Formula & System & Functional & Remark & O 1s core-level shift (CLS) from the mean O binding energy in the pristine film [eV] \\
\hline
amorphous InGaZnO4 & O atom (of a hydroxyl; neighbours Zn at 2.04 Å (which has 3 O), Ga at 2.06 Å (5 O), Ga at 2.20 Å (5 O); H at 0.977 Å; 0.98 Å from the defect) at interstitial H (charge -1; as a hydroxyl; nearest metals Ga at 2.2 Å, Zn at 2.4 Å, Ga at 2.4 Å, In at 2.9 Å and Ga at 3.0 Å) & r2SCAN ΔSCF & a learned potential made the glass; metals trap two of the electrons, and in HSE06 such forms are almost never as stable as charge +1; includes a lasting rearrangement of the glass; without the cell's charged background, about 0.2 eV higher per unit of positive charge & 0.89 \\